Computed values

compound; symmetry; system; functional; remark; result
an isolated pair of neutral Co and Xe atoms; -; lowest electronic state found; scalar-relativistic r2SCAN; -; "highest occupied one-electron energy level at an internuclear separation of 0.7 Å -2.13 eV; highest occupied one-electron energy level at an internuclear separation of 0.8 Å -3.58 eV; highest occupied one-electron energy level at an internuclear separation of 0.9 Å -4.26 eV; highest occupied one-electron energy level at an internuclear separation of 1 Å -4.49 eV; highest occupied one-electron energy level at an internuclear separation of 1.1 Å -5.09 eV; highest occupied one-electron energy level at an internuclear separation of 1.2 Å -5.73 eV"
gaseous OsMe4; -; name: tetramethylosmium; ωB97M-V without VV10//ωB97X-D3(BJ); -; dipole moment 0.00 D
the reaction CH3OH* → CH2OH* + H* on Ru(10-11); -; -; rev-vdW-DF2; this method missed its lab check; "intrinsic activation energy of the surface step, from the adsorbed reactant 0.52 eV; ETS relative to the gas-phase reactant -0.30 eV"
Zr5Sn3Se; P63/mcm; r2SCAN structure; r2SCAN + SOC; -; average Fermi velocity 3.80 ×10⁵ m/s
the gas-phase silylation ScCl3 + Si2H6 → Sc(SiH3)Cl2 + SiH3Cl; -; -; transition-state theory with Eckart tunneling on PBE0-D3(BJ)//ωB97X-D3(BJ); not checked against measurements; "decadic logarithm of the reaction rate constant in cm³ per molecule per second at 100 °C in the high-pressure limit -27.2; decadic logarithm of the reaction rate constant in cm³ per molecule per second at 200 °C in the high-pressure limit -23.9; decadic logarithm of the reaction rate constant in cm³ per molecule per second at 300 °C in the high-pressure limit -22.1; decadic logarithm of the reaction rate constant in cm³ per molecule per second at 400 °C in the high-pressure limit -20.9"
0.25 ML O(fcc)/Ir(111)-(2×2); -; "surface Ir atom (bonded to O and 9 Ir, and to C of the adsorbate; 1.0 Å below the adsorbate-free surface's top heavy atom) beside intact adsorbed COS, adsorbate coverage of 0.98 per nm²"; RPBE ΔSCF on r2SCAN+rVV10 geometries; "its lab check passed, but had no case like this; at best metastable, as a reacted form is lower"; "BE(Ir 4f7/2) relative to the Fermi edge with single-line experimental calibration 60.81 eV; ΔBE(Ir 4f7/2) vs. the substrate peak 0.00 eV"
C2H6 on the Hf/N-terminated (100) surface of HfN; -; -; optB88-vdW//rev-vdW-DF2; "the same calculation in rev-vdW-DF2 missed its lab check; the program warned about an electronic state"; "E_ads (negative if bound) -0.36 eV; formation energy ΔEf with respect to gaseous CH4 and H2 0.36 eV"
Pt3Ta; Pmmn; at the r2SCAN equilibrium geometry, lattice constants ordered a < c < b; r2SCAN + SOC + Boltzmann transport with a constant mean free path; not checked against measurements; "orbital MR (B ⊥ I, Bλ = 100 T nm, three-axis average) 1.2 %; orbital MR (B ⊥ I, Bλ = 1000 T nm, three-axis average) 33 %; longitudinal orbital MR (three-axis average, field × mean free path = 100 T nm) 0.31 %; longitudinal orbital MR (three-axis average, field × mean free path = 1000 T nm) 7.2 %"
amorphous SiO2 on rutile SnO2(101); -; "O atom (bonded to 1 Si at 1.63 Å and 1 Sn at 1.94 Å with an angle of 114°; at the interface) in a stack"; PBEsol ΔSCF on HSE06 geometries; "atoms' shifts narrowly missed their lab check; one small model of the interface"; "core-level O 1s binding-energy shift (relative to the mean line inside the rutile SnO2) 0.90 eV; initial-state part of the O 1s shift (relative to the mean line inside the rutile SnO2) 0.22 eV; final-state (screening) part of the O 1s shift (relative to the mean line inside the rutile SnO2) 0.68 eV"
aqueous cleavage of the Si-O bond of Si-OH at a corner of the cage Si4O6, whose other corners bear H (a cluster model of SiO2) by HF with H3O⁺; -; 1 M pre-complexed etchant, +3 explicit H2O, associative route; ωB97M-V/SMD//B3LYP-D4; "this method missed its lab check; the change with temperature is unreliable"; "Gibbs free energy barrier at 80 °C (largest rise from the reactants or any preceding minimum) 61.6 kJ/mol; log10 of the Eyring rate constant per bond (s⁻¹) at 80 °C and 1 M preassociated etchant 3.8"
a-InGaZnO4; -; "O atom (bonded to 2 In and 1 Zn; 3.93 Å from the defect) at interstitial H (charge -1; as a hydroxyl; nearest metals Zn at 2.5 Å, Zn at 2.5 Å, Ga at 2.7 Å, In at 2.9 Å and Ga at 3.0 Å)"; DFT-r2SCAN; "not checked against measurements; a learned potential made the glass; it may ionize in a larger cell; metals trap two of the electrons, and in HSE06 such forms are almost never as stable as charge +1; without the cell's charged background, about 0.2 eV higher per unit of positive charge; with the core hole its sign may differ"; "initial-state oxygen 1s core-electron binding energy minus its mean value in the film without defects -0.56 eV; initial-state ΔBE(O 1s) vs. the same atom without the defect 0.08 eV"
reaction Al(CH3)(Cp)* → Al(Cp)* + CH3* on Al-terminated Al3Ti(110); -; -; RPBE//rev-vdW-DF2; this method puts whole depositions too far uphill; reaction energy with each species adsorbed separately -0.21 eV
vacant N site near the interface of Si3N4 on both polar faces of GaN; -; 0.8 Å into the GaN from interface 2, the N face, (000-1), of GaN against Si3N4, total charge +2, reaction: H in the N vacancy → the vacancy + H on a nearby anion; r2SCAN + transition-state theory with a kT/h prefactor; "one path at one site in one model; not checked against measurements"; "log10 of the forward rate constant (s⁻¹) from the ZPE-corrected barrier at 125 °C -8.9; log10 of the forward rate constant (s⁻¹) from the ZPE-corrected barrier at 400 °C 0.2; decadic logarithm of the ZPVE-corrected rate constant of the reverse reaction in s⁻¹ at 125 °C -28.0; decadic logarithm of the ZPVE-corrected rate constant of the reverse reaction in s⁻¹ at 400 °C -11.0"
Si(001)-2×1 with all other surface sites capped by H; -; band of the umbrella of SiH3 bonded to Ge (one mode per cell) at the reacting site after the step SiH3CH3(g) → SiH3* + CH3* (at neighbouring atoms of two dimers in one row (bare Ge and bare Ge)), 2.4 nm² per periodic cell; DFT-PBEsol; "not checked against measurements; the product may have lower forms; rough, from few k-points"; in-plane infrared intensity Ix + Iy per cell 140 km/mol
fifth transition state in the aqueous cleavage of the Si-N bond of Si(NH2)3-NHSiF3 (a cluster model of silicon nitride) by acid hydrolysis with H3O⁺; -; "3 further explicit waters, etchant at 1 mol/L, associative path; at this point: Si-N breaks and H transfer"; B3LYP-D4/C-PCM; -; "Si-N bond distance (bond to the leaving group) 2.892 Å; absolute value of the imaginary frequency 108 cm-1"
BN; F-43m; vacancy of N, charge -1, atom: B with 3 N at 1.54 to 1.80 Å and 1 B at 2.01 Å, 1.5 Å from the defect; r2SCAN ΔSCF; such values missed their lab check, which had only other elements; "ΔEB(B 1s) relative to the perfect crystal -1.94 eV; initial-state contribution to the B 1s core-level shift relative to the perfect crystal -1.14 eV; final-state relaxation contribution to the B 1s BE shift from the perfect-lattice value -0.80 eV"
bare monoclinic HfO2(-111); -; "C atom (in C9H24HfN3; bonded to 3 H and C; C-C 1.52 Å) of the adsorbed product of the step Hf(NEtMe)4 → Hf(NEtMe)3* + NEtMe*, coverage 0.76 per nm²"; HSE06 ΔSCF on r2SCAN+rVV10 geometries; "not checked against measurements; the product may have lower forms"; ΔBE(C 1s) vs. C bonded to 3 H and 1 C in Hf(NEtMe)4(g) 0.07 eV
amorphous In-Ga-Zn oxide (In:Ga:Zn = 3:1:2); -; "Ga atom (neighbours O at 1.89, 1.92, 1.95, 2.00 and 2.11 Å; nearest metal Zn at 2.81 Å; 4.25 Å from the defect) at interstitial H (charge 0; as H on metal; nearest metals Zn at 1.7 Å, Zn at 1.9 Å, Zn at 2.7 Å, In at 3.0 Å and Zn at 3.1 Å)"; DFT-r2SCAN; "a learned potential made the glass; the structure isn't a minimum in HSE06; this method's Ga and In couplings were 30 to 70% too small in two measured radicals; the isotropic part lacks core polarization; this form is never the stable one in HSE06"; "a_iso for ⁶⁹Ga 31.3 MHz; principal value of A(⁶⁹Ga) with the smallest magnitude 27.7 MHz; ⁶⁹Ga hyperfine tensor eigenvalue of second-largest magnitude 28.9 MHz; largest-magnitude principal component of the gallium-69 hyperfine interaction 37.4 MHz"
Hf0.5Zr0.5O2 (polar orthorhombic, No. 29) doped with Y and Ta on 6.25% and 6.25% of the cation sites respectively; -; zero stress, one Hf14Zr14Y2Ta2O64 special quasirandom structure (SQS); DFT (LDA); not checked against measurements; "Hill bulk modulus, BH 228 GPa; VRH shear modulus 112 GPa"
gas-phase ion-pair formation e⁻ + NiH(dmap) → NiH⁻ + dmap⁺ (rearranged) + e⁻; -; dmap: 1-dimethylamino-2-propoxo; r2SCAN-D4//ωB97X-D3(BJ); "not checked against measurements; a ground state's spin is unsure"; thermochemical threshold Eth(0 K) 8.29 eV
the gas-phase dissociation CuHF → CuH + F; -; -; B2GP-PLYP-D3(BJ)//ωB97X-D3(BJ); not checked against measurements; D_0 2.83 eV
gas-phase dissociation EtCpH → C6H7 (SMILES [CH2]C1=CC=CC1) + CH3; -; parent molecule: 1-ethylcyclopentadiene; PBE0-D3(BJ)//ωB97X-D3(BJ); not checked against measurements; D_0 2.81 eV
palladium silicide; P-62m; Pd excess of 0.2 at.%; r2SCAN + transition-state theory with r2SCAN vibrations; "this method missed its lab check on diffusion in compounds; a lower path may exist; may not be converged with the cell's size; the crystal distorts easily, so it may depend on the cell"; "Ea(Df.u., ⊥ c, 300 °C) for net transport of whole formula units, non-tracer 2.20 eV; basal-plane activation volume for net diffusive transport of whole formula units (not tracer diffusion) 0.80 atomic volumes"
wurtzite Al0.75Sc0.25N with 2.08% Ca and 2.08% Zr on the cation sublattice; -; zero stress, one Al34Sc12ZrCaN48 special quasirandom structure (SQS); DFT-PBEsol; not checked against measurements; "a lattice parameter 3.250 Å; lattice parameter c 5.010 Å"